DFT results

Crystal; Case; Method; Remark; Result
α-cristobalite SiO2(101) surface with 4.9 single silanol groups/nm²; reaction O-H* + SiMe2(OMe)2 → O-SiMe2(OMe)* + MeOH (first ligand exchange), simulation cell of area 1.63 nm²; HSE06-D3(BJ)//r2SCAN+rVV10 with a ωB97M-V cluster correction; "r2SCAN+rVV10 missed its lab check on barriers; a higher saddle may lie on the way"; "activation barrier (from the adsorbed state) 1.31 eV; transition-state energy (relative to the separated reactants) 0.32 eV; reverse barrier (from the adsorbed products) 1.52 eV"
Ge(110), with one F on each top Ge atom; "etch step (*Ge)(*GeF)GeF2 + HCl(g) → (*Ge)GeClF2 + *GeHF (HCl breaking the Ge-Ge chain bond; once the site has reacted with 1 F2), 1.36 nm² cell"; RPBE//r2SCAN+rVV10; r2SCAN+rVV10 missed its lab check on barriers; "activation barrier (from the adsorbed state) 1.30 eV; transition-state energy (relative to the separated reactants) 1.33 eV; reverse barrier 0.69 eV"